Simulation summary

BaMgGe [P63/mmc]; r2SCAN shifted to the HSE06 gap; calculated offset of the absorption onset above the band gap 0.20 eV; direct absorption onset at α = 10 μm⁻¹ 0.99 eV; α<sub>direct</sub> at λ = 589 nm 50 per μm; theoretical maximum power conversion efficiency of a 0.5 μm thick solar cell from direct absorption 3.0 %
CsDyZnSe3 [Cmcm]; r2SCAN+rVV10; ⟨q<sub>Bader</sub>⟩(Cs) 0.81 e; ⟨q<sub>Bader</sub>⟩(Dy) 1.89 e; ⟨q<sub>Bader</sub>⟩(Zn) 0.73 e; ⟨q<sub>Bader</sub>⟩(Se) -1.14 e
Rb<sub>2</sub>KCo<sub>2</sub>F<sub>7</sub> [Imm2, no. 44]; r2SCAN+U shifted to the HSE06 gap; long-wavelength limit of the optical refractive index n<sub>∞</sub> 1.49; optical permittivity ε<sub>opt</sub> 2.23; n(589 nm) 1.50; birefringence Δn at long wavelengths 0.001; refractive-index anisotropy at 589 nm 0.001; Abbe's number 79
Cu<sub>3</sub>Ga [Imm2, no. 44]; r²SCAN; unscreened plasma energy of the conduction electrons 8.02 eV; lowest unscreened intraband plasma energy over electric-field directions 7.83 eV; ħω of the lowest plasmon 14.10 eV; plasmonic FOM (−Re ε/Im ε) at 633 nm 1.2; solar absorptance α<sub>s</sub> (opaque) 25 %; luminous transmittance of a 10 nm thick film 34 %
C<sub>20</sub>H<sub>20</sub>N<sub>2</sub>O<sub>8</sub>Zn [P-1, no. 2]; r2SCAN+rVV10; in-plane electron mass 6.7 m_0; electron DOS mass m<sub>de</sub> 6.7 m_0; effective density of states for electrons at T = 300 K 4.4e+20 cm⁻³; splitting between the lowest and second-lowest conduction bands 1.13 eV; effective mass of holes 37 m_0; in-plane effective mass of holes 38 m_0
ZrTi6Pb4 [R-3m]; r²SCAN; zirconium 4d occupation number per atom 3.1; Zr 4d-band center vs. E<sub>F</sub> (occupied states) -1.58 eV; titanium 3d occupation number per atom 2.9; Ti 3d-band center vs. E<sub>F</sub> (occupied states) -1.37 eV; lead 6s occupation number per atom 1.5; Pb 6s-band center vs. E<sub>F</sub> (occupied states) -9.39 eV
YbHfRh<sub>2</sub> [P4/mmm, no. 123]; r²SCAN; magnetic moment 0.09 Bohr magnetons per atom
Ba4Nb3VO12 [Im-3m]; r2SCAN+U; abs. cross section per particle volume (small sphere in water, 400–700 nm) 8.2 μm²/μm³; abs. cross section per particle volume (small sphere in water, 700–1350 nm) 16 μm²/μm³
Nb<sub>6</sub>PtSb [Pm-3, no. 200]; r²SCAN; abs. cross section per particle volume (small sphere in water, 400–700 nm) 11 μm²/μm³; abs. cross section per particle volume (small sphere in water, 700–1350 nm) 2.7 μm²/μm³
CaNi<sub>2</sub>SiP [P4/nmm, no. 129]; r²SCAN; E<sub>f</sub> -0.83 eV atom⁻¹
Sr<sub>2</sub>AgPuO<sub>6</sub> [C2/m, no. 12]; r²SCAN; mean atomic volume 15.0 A^3/atom
Tl<sub>2</sub>SrBr<sub>4</sub> [C2/m, no. 12]; r²SCAN; r²SCAN energy gap without spin-orbit interaction 3.56 eV
LaBi<sub>2</sub>O<sub>4</sub>Cl [P4/mmm, no. 123]; r2SCAN + spin-orbit coupling; SOC-induced valence-band spin splitting 0.00 meV; coefficient α of the SOC-induced valence-band spin splitting 0.00 eV Å; spin splitting of the conduction band 0.00 meV; spin-splitting parameter α of the conduction band 0.00 eV Å
MgPd5P2 [Immm]; r²SCAN; reflectivity (450 nm) 38 %; reflectivity (550 nm) 55 %; reflectivity (633 nm) 56 %; reflectivity (650 nm) 56 %
Rb2MnHf2Se6 [C2/m]; r2SCAN+rVV10 shifted to the HSE06 gap; index of refraction at 589 nm for light polarized perpendicular to the ab-plane 2.45; index of refraction at 3° to the a-axis for a wavelength of 589 nm 3.00; refractive index n at 3° from [010] (λ = 589 nm) 3.02
As2TeSe6 [C2/m]; r2SCAN+rVV10; arsenic 4s occupation number per atom 1.8; As 4s-band center vs. E<sub>F</sub> (occupied states) -10.62 eV; arsenic 4p occupation number per atom 2.8; tellurium 5s occupation number per atom 1.9; Te 5s-band center vs. E<sub>F</sub> (occupied states) -11.88 eV; tellurium 5p occupation number per atom 3.2